Calculated properties

Q: What does optB88-vdW//rev-vdW-DF2 give for the dissociation of adsorbed SiH3N(CH3)2 into adsorbed N(CH3)2 and SiH3 on the Co/Si-terminated CoSi(100) surface bearing 1.3 N,N'-diisopropylacetamidinate (iPr-amd) per nm² (1.56 nm² cell, iPr-amd: N,N'-diisopropylacetamidinate) (remark: the same calculation in rev-vdW-DF2 missed its lab check on clean surfaces' barriers; it may split as it lands; the program warned about an electronic state; only an estimate, as no saddle converged)?
A: The activation barrier relative to the adsorbed reactant is 1.19 eV.

Q: What does GGA-PBEsol give for the solute element Au at the (100)-oriented free surface of copper (Cu) [Fm-3m] (unreconstructed, with the step along [011], on the vicinal (9 -1 1) surface with terraces 11.4 Å wide, one Au per 7.6 Å of step, relative to Au in place of a top-layer Cu atom in the terrace's middle) (remark: not checked against measurements)?
A: The E_site (solute replacing Cu at the step edge) is -0.03 eV, the site energy E_site of an impurity substituting for an outermost-layer Cu atom at the bottom of the step is 0.07 eV, the site energy E_site as an adatom attached to the step edge (bulk reference for the extra host Cu atom) is 0.24 eV and the E_site (solute adatom on the terrace, μ_Cu = E_bulk per atom) is 0.66 eV.

Q: What does ωB97X-D3(BJ) give for the gas-phase conversion of ScBr3 to Sc(SiCl3)Br2 via silylation by Si2Cl6 with release of SiBrCl3?
A: The newly formed Si–Br bond distance in product 2 is 2.18 Å, the Mayer bond order between the newly bonded Si and Br atoms in the second product is 1.25 and the Hirshfeld charge on Si in the second product is 0.32 e.

Task: estimate the r2SCAN+rVV10 result for an N atom (in C2H6N; bonded to 2 C, and to Ga of the surface) of the adsorbed product of the step Hf(NMe2)3* → Hf(NMe2)2* + NMe2* (earlier: Hf(NMe2)4 dissociates at its bond to NMe2) on clean surface of InGaZnO4 in the amorphous phase (coverage 0.86 per nm²) (remark: one small patch, and a learned potential made the glass; the product may have lower forms).
Answer: d_N-C 1.45 Å, N(adsorbate)-Ga(surface) bond distance 1.85 Å and z coordinate relative to the highest non-hydrogen atom of the slab without adsorbate 0.7 Å

Task: estimate the HSE result for In on Sn's site in rutile SnO2 [P42/mnm] (net spin 2 μB at charge +1 and 1 μB at charge 0).
Answer: configuration coordinate displacement ΔQ for the +1/0 transition 3.41 amu^½ Å and largest atom displacement on changing charge state, +1/0 0.17 Å

Q: What does r2SCAN with semicore states give for an O atom (bonded to 3 Ga at 1.86 to 1.88 Å) in indium gallium oxide (amorphous, 1 In per 5 Ga) (defect-free, quenched sample 8) (remark: such values missed their lab check; a learned potential made the glass)?
A: The electric quadrupole coupling constant C_Q of the O-17 nucleus is 5.31 MHz.

Task: estimate the r2SCAN+rVV10 result for the (210) surface of antipolar orthorhombic (Pbca) Hf0.5Zr0.5O2 (long axis a, with water at a chemical potential of -1.0 eV from a free molecule's energy at 0 K, lowest termination found) (remark: not checked against measurements).
Answer: areal density of H2O 8.2 H2O per nm²

Task: estimate the LAK on r2SCAN geometries result for an H atom (of a hydroxyl; nearest O at 0.966 and 2.35 Å; its O has Zn at 2.01 Å (which has 4 O), In at 2.16 Å (5 O)) at interstitial H (charge -1; as a hydroxyl; nearest metals Zn at 2.7 Å, In at 2.7 Å, In at 3.1 Å, Zn at 3.2 Å and Ga at 3.3 Å) in amorphous oxide with a metal composition of In:Ga:Zn = 1:4:1 (remark: such values missed their lab check, which had only other elements; a learned potential made the glass; metals trap two of the electrons, and in HSE06 such forms are almost never as stable as charge +1).
Answer: C_Q(²H) 0.303 MHz and electric-field-gradient (EFG) asymmetry η 0.04

Q: What does binary-encounter-Bethe (BEB) theory on G0W0 levels//ωB97X-D3(BJ) give for gaseous NiCl2(OMe2) (name: dichloro(dimethyl ether)nickel) (remark: not checked against measurements)?
A: The total ionization cross section at an incident electron energy of 100 eV is 16.9 Å², the total ionization cross section at an incident electron energy of 200 eV is 14.2 Å², the total ionization cross section at an incident electron energy of 500 eV is 8.80 Å² and the total ionization cross section at an incident electron energy of 1000 eV is 5.48 Å².

Task: estimate the r²SCAN result for Nb on the Mo site next to F on the S site in 2H-moly disulfide [P6_3/mmc] (2H polytype, at the measured lattice, charge 0) (remark: such values missed their lab check, which had only other elements).
Answer: initial-state Mo 3d core-level binding energy shift relative to the pristine crystal for an atom 4.1 Å from the defect center -0.11 eV, initial-state S 2p core-level binding-energy shift relative to the perfect crystal, averaged over 2 atoms 4.1 Å from the defect center 0.07 eV and initial-state S 2p core-level binding energy shift relative to the pristine crystal for an atom 4.5 Å from the defect center 0.15 eV

Task: estimate the HSE result for H in an interstitial position next to Ag on the Zn site in wurtzite zinc monoxide (charge +1, spin 1/2, about Cs symmetry, nucleus: O with 3 Zn at 1.94 to 2.01 Å and 1 Ag at 2.02 Å, 2.02 Å from the atom with the most spin, mean of 2 alike) (remark: sensitive to the k-mesh).
Answer: ¹⁷O principal hyperfine coupling constant (smallest in magnitude) 6.39 MHz, principal component of A(¹⁷O) with the second-largest magnitude 6.92 MHz, largest-magnitude principal value of the ¹⁷O hyperfine tensor -67.4 MHz and core contribution to the ¹⁷O Fermi contact term 21.0 MHz

Task: estimate the harmonic transition-state theory on r2SCAN+rVV10//rev-vdW-DF2 result for HCHO(a) → HCO(a) + H(a) on Ru(0001) precovered with 2.9 trimethylenemethane/nm² (1.02 nm² cell, tmm: trimethylenemethane) (remark: the same calculation in rev-vdW-DF2 missed its lab check on clean surfaces' barriers; any barrier to entering the layer is left out).
Answer: log10 of the reactive sticking coefficient at 300 °C, neglecting site blocking by the layer 0.0

Q: What does HSE06 on r2SCAN+rVV10 geometries give for vacancy-compensated Ba-doped Pca2₁ ZrO2, Ba on 6.25% of cation sites and vacancies on 3.12% of O sites ((111) film at -2% biaxial strain, one quasi-random Zr30Ba2O62 cell, uniform polarization reversal through the tetragonal structure) (remark: not checked against measurements; the tetragonal structure is distorted; the reversed state isn't stable)?
A: The activation energy to reach the tetragonal phase is 15.5 meV per formula unit.

Q: What does PBEsol on HSE06 geometries give for Al on the Y site next to Al on the Y site in cubic yttrium sesquioxide [Ia-3] (charge +1, spin 1/2, on the Y site with 6 O at a mean 2.28 Å and the Y site with 6 O at a mean 2.28 Å, about C1 symmetry, nucleus: Al with 4 O at 1.82 to 1.88 Å, part of the defect, 3.02 Å from the atom with the most spin) (remark: a lower, rearranged state exists; the isotropic part lacks core polarization)?
A: The ²⁷Al isotropic hyperfine coupling constant is -6.74 MHz and the ²⁷Al anisotropic hyperfine constant b (A∥ = a + 2b) is 0.34 MHz.

Task: estimate the r2SCAN with half a core hole result for an O atom (neighbours Ga at 1.82 Å (which has 4 O), Ga at 1.83 Å (4 O), Zn at 2.02 Å (4 O); 2.28 Å from the defect) at an O vacancy (charge +2; the missing O was bonded to 3 Ga; nearest metals Ga at 2.3 Å, Ga at 2.4 Å, Ga at 2.7 Å, Zn at 2.9 Å and Ga at 3.1 Å) in amorphous Ga-Zn oxide (Ga:Zn = 2:1) (remark: such values missed their lab check; a learned potential made the glass; includes a lasting rearrangement of the glass).
Answer: O K-edge XANES onset shift (same atom, with defect minus without) 0.02 eV and O K-edge XANES centroid shift (same atom, with defect minus without) -0.26 eV

Q: What does GGA-PBEsol give for cobalt metal (Co) [Fm-3m] (in tension along [100], other stresses relaxed)?
A: The smallest Christoffel matrix eigenvalue ρv² over all directions at 10% tensile strain is 13.2 GPa and the smallest Christoffel matrix eigenvalue ρv² over all directions at 12.5% tensile strain is 4.0 GPa.